Simulation summary

Sc2BiSe [R3m] | MS-PBEl (remark: doubtful: it includes the strain energy of another functional's geometry) | formation energy per atom -1.11 eV per atom
CaCo3B2 [P6/mmm], Lu substituting for Ca, 1 in 6 | PBEsol | density of states N(E) averaged over approximately EF ± 0.4 eV 0.525 states/eV per atom
zinc-blende beryllium selenide, C_Se center, on 1 of 27 sublattice sites | HSE06 | calculated maximum bandgap in the neighbourhood of the Fermi energy 3.049 eV | calculated E_LUMO − E_HOMO 0.000 eV | maximum site-projected spin moment 0.398 μB; vs observed: undoped BeSe (F-43m): band gap = 4.2 eV
HgNa2K2As2 [R-3m] | HISS | calculated Eg 1.50 eV
L21 AlCo2Nb, vanadium at the niobium position, on 1 of 8 sublattice sites | MACE-MPA-0 (machine-learned potential) | substitution energy E_sub -0.06 eV
LiCrGe2O6 [C2/c], (001) surface, 5.1 Å film | PBEsol | calculated Eg 0.63 eV
Au2Cu2Sn [P4/mbm], (100) surface, 13.8 Å film | PBEsol | surface formation energy 1.11 J/m²
SnPd3 [R-3m] | HSE06 | calculated Eg 0.00 eV